Crystal	Space group	Case	Functional	Remark	Formation energy E_f [eV]
ordered Sc1.5Al1.5NO3	C2/m, monoclinic	neutral N-site vacancy (V_N), 28-atom supercell, elemental reference states	MS0	doubtful: it includes the strain energy of another functional's geometry	4.34
Rb2Mo3As3	P-6m2	neutral Rb vacancy (site 1 of 2), 32-atom cell, from the pure elements	DFT (PBEsol)	doubtful	1.74
ordered PbS0.5Se0.375Te0.125	P-1, triclinic	neutral Pb-site vacancy (V_Pb) (site 2 of 4), 32-atom supercell, elemental reference states	DFT (PBEsol)	-	2.14
ordered In0.2Al0.8As0.2Sb0.8	R3m, rhombohedral	neutral Sb-site vacancy (V_Sb) (site 2 of 4), 70-atom supercell, elemental reference states	SevenNet-l3i5 (machine-learned potential)	-	1.60
ordered GeS0.5Se0.5	-	neutral Se-site vacancy (V_Se) in a sheet, 32-atom supercell, elemental reference states	PET-OMAD-S (machine-learned potential)	-	2.03
ordered Sc3SiTe1.5Se0.5	P-1, triclinic	neutral Te-site vacancy (V_Te) (site 2 of 2), 36-atom supercell, elemental reference states	PET-OMat-S (machine-learned potential)	-	3.33
ordered In2.5Al0.5N2As	P3m1, trigonal	neutral As-site vacancy (V_As) (next to 4 In), 36-atom supercell, elemental reference states	HSE06 hybrid DFT	doubtful: it includes the strain energy of another functional's geometry	-0.82
IrCo3Si2	Pmc2_1, orthorhombic	neutral Co-on-Ir antisite (Co_Ir), 24-atom supercell, elemental reference states	HSE06 hybrid DFT	doubtful: it includes the strain energy of another functional's geometry	0.53
Mg4SnSiO8	C2/m	neutral O vacancy (next to 3 Mg and 1 Sn), 28-atom cell, from the pure elements	SCAN+rVV10	doubtful: it includes the strain energy of another functional's geometry	4.99
HgZn2SSe2	P3m1	neutral S-on-Se antisite (next to 3 Hg and 1 Zn), 24-atom cell, from the pure elements	vdW-DF3-opt2	doubtful: it includes the strain energy of another functional's geometry	-0.28
ordered Ge3.5Si2.5C	R3m, rhombohedral	neutral C self-interstitial (C_i), 42-atom supercell, elemental reference states	r2SCAN meta-GGA	-	1.98
AuCr4GaS8	F-43m, cubic	neutral S-site vacancy (V_S) (next to 1 Au and 3 Cr), 28-atom supercell, elemental reference states	r2SCAN meta-GGA	not the ground state	3.07
Mn3Ga4	R-3m, rhombohedral	neutral Ga-on-Mn antisite (Ga_Mn) (11-fold site), Ga-rich limit, 28-atom supercell	HSE06 hybrid DFT	doubtful: it includes the strain energy of another functional's geometry	0.73
Co5Ni	P-62m, hexagonal	neutral Co-site vacancy (V_Co) (next to 10 Co and 2 Ni), Ni-rich limit, 36-atom supercell	MACE-MPA-0 (machine-learned potential)	-	1.75
USb2O6	C2/m	neutral O vacancy (next to 1 Sb), 36-atom cell, from the pure elements	MS-PBEl	doubtful: it includes the strain energy of another functional's geometry	3.58
T2-Ta5B2Si	I4/mcm	neutral B-on-Si antisite, 32-atom cell, from the pure elements	SevenNet-0 (machine-learned potential)	-	0.99
Y2ScNiCu2Al3	Amm2, orthorhombic	neutral Sc-on-Y antisite (Sc_Y), 36-atom supercell, elemental reference states	SevenNet-0 (machine-learned potential)	-	-0.08
Zr2TiSn2Se10	P3m1, trigonal	neutral Zr-on-Sn antisite (Zr_Sn) (site 1 of 2), 45-atom supercell, elemental reference states	r2SCAN+D3(BJ)	-	-2.73
Y8PtSe3S4	R-3m, rhombohedral	neutral S-on-Se antisite (S_Se), 32-atom supercell, elemental reference states	DFT (PBEsol)	-	-0.51
Cu6InSi	Pmm2, orthorhombic	neutral Cu-on-Si antisite (Cu_Si), 32-atom supercell, elemental reference states	HSE06 hybrid DFT	doubtful: it includes the strain energy of another functional's geometry	0.30
MgRh2In	P4/mmm, tetragonal	neutral In-on-Mg antisite (In_Mg), 32-atom supercell, elemental reference states	r2SCAN meta-GGA	-	-0.06
In5Al	Fmmm, orthorhombic	neutral Al-on-In antisite (Al_In) (10-fold site), In-rich limit, 24-atom supercell	BEEF-vdW	doubtful: it includes the strain energy of another functional's geometry	-0.62
CsKZnSn	Ama2, orthorhombic	neutral Cs-site vacancy (V_Cs), 32-atom supercell, elemental reference states	r2SCAN+rVV10	-	1.22
Ti3Cr2Si3	P63/mcm	neutral H interstitial, 32-atom cell, from the pure elements	WC	doubtful: it includes the strain energy of another functional's geometry	-0.65